Simulation summary

When C$_4$H$_{12}$F$_2$CuN$_{20}$ (No. 104) is calculated with r²SCAN+D3(BJ), the calculated VBM–CBM gap is 1.6 eV. We ran TASK on magnesium chromium oxide (Mg$_3$CrO$_6$) (No. 146) and found that its calculated VBM–CBM gap is 1.1 eV. When indium gallium aluminum phosphide (In$_4$Ga$_2$AlP$_7$) (No. 160) (uniaxially strained by +1% along [1-100], zero transverse strain) is calculated with HSE06, the calculated VBM–CBM gap is 1.5 eV. When C$_2$Cl$_2$FNS (No. 19) (+3.6% (001) biaxial strain) is calculated with HSEsol, the calculated VBM–CBM gap is 5.1 eV. We ran HSE03 on tantalum tin sulfide (TaSn$_3$S$_8$) (No. 164) and found that its calculated VBM–CBM gap is 0.0 eV. When lanthanum scandium lutetium oxide (La$_2$ScLuO$_6$) (No. 6) (with the lattice vectors of La$_2$YLuO$_6$) is calculated with PBEsol, the calculated VBM–CBM gap is 3.8 eV. We ran HSE06 on RbKCl2F12 (R-3) and found that its calculated VBM–CBM gap is 4.7 eV. We ran HSE06 on HfMoNb intermetallic (No. 107) and found that its calculated VBM–CBM gap is 0.0 eV. We ran HSE12s on C8H6N2S6 (P21/c) (at 2 GPa) and found that its calculated VBM–CBM gap is 0.9 eV. When W$_3$Ti$_5$C$_2$N$_2$ (No. 5) is calculated with AM05, the calculated VBM–CBM gap is 0.0 eV. When Hf$_6$CO$_2$ (No. 162) is calculated with HSE06, the calculated VBM–CBM gap is 0.0 eV. We ran RS-DDH on barium scandium oxide (Ba$_2$Sc$_2$O$_5$) (No. 55) (under 6 GPa) and found that its calculated VBM–CBM gap is 4.8 eV. When H$_6$SeSBr$_2$ (No. 160) (-0.5% (0001) biaxial strain) is calculated with rev-vdW-DF2, the calculated VBM–CBM gap is 4.2 eV. When SiGe$_7$ (No. 115) (under 6 GPa) is calculated with r²SCAN, the calculated VBM–CBM gap is 0.5 eV. We ran LMBJ on Ag2CdGeSSe3 (Cm) and found that its calculated VBM–CBM gap is 1.1 eV. We ran HSE06 on magnesium zinc selenide (MgZnSe$_2$) (No. 8) and found that its calculated VBM–CBM gap is 2.7 eV. When cadmium magnesium zinc oxide (CdMgZn$_3$O$_5$) (No. 1) (-2.4% uniaxial deformation along [010]) is calculated with PBEsol, the calculated VBM–CBM gap is 0.7 eV. We ran HISS on Ir$_3$RhPt$_2$ intermetallic (No. 156) and found that its calculated VBM–CBM gap is 0.0 eV. When Zn3STe2 (P3m1) is calculated with PBEsol+D3, the calculated VBM–CBM gap is 0.4 eV. We ran HSE06 on ScGaAl2N4 (Pm) (Pm order with 62% unlike pairs) and found that its calculated VBM–CBM gap is 4.4 eV. We ran r²SCAN-L on YPd$_2$Mg$_3$ intermetallic (No. 191) and found that its calculated VBM–CBM gap is 0.0 eV. We ran GW (G₀W₀@HSE06) on CaS$_2$C$_2$O$_6$F$_6$ (No. 148) (biaxially strained by +2.4% in the (0001) plane, cell otherwise fixed) and found that its calculated VBM–CBM gap is 10.6 eV. When Y2Fe2In (Cmmm) is calculated with vdW-DF-cx, the calculated VBM–CBM gap is 0.0 eV. We ran HSE06+D3 on SiSeS (No. 6) and found that its calculated VBM–CBM gap is 3.4 eV. We ran HSE06 on manganese rhodium oxide (MnRh$_3$O$_8$) (No. 166) and found that its calculated VBM–CBM gap is 0.0 eV. When MnFe$_2$Pd$_2$Ni$_7$ intermetallic (No. 25) (biaxially strained by +3% in the (001) plane, cell otherwise fixed) is calculated with PBEsol, the calculated VBM–CBM gap is 0.0 eV. We ran PBEsol+DMFT on FeRh3Al2 (P4/mmm) (-0.8% biaxial strain in the (001) plane) and found that its calculated VBM–CBM gap is 0.0 eV. We ran HSE06 on barium cadmium phosphide (Ba$_2$CdP$_2$) (No. 36) and found that its calculated VBM–CBM gap is 1.4 eV. We ran HSE06 on vanadium boride (V$_3$B$_2$) (No. 127) (+1.6% (001) biaxial strain) and found that its calculated VBM–CBM gap is 0.0 eV. In experiments on unstrained V3B2 (P4/mbm), the band gap is 0 eV (metallic, no gap). When Ti$_{10}$TaNb intermetallic (No. 12) (+1.2% (001) biaxial strain) is calculated with r²SCAN, the calculated VBM–CBM gap is 0.0 eV. When Ag3Pd5 (C2/m) (C2/m order with 46% unlike pairs) is calculated with LDA, the calculated VBM–CBM gap is 0.0 eV. When Zn$_3$Ca$_2$S$_3$Te$_2$ (No. 160) is calculated with HSE06, the calculated VBM–CBM gap is 1.5 eV.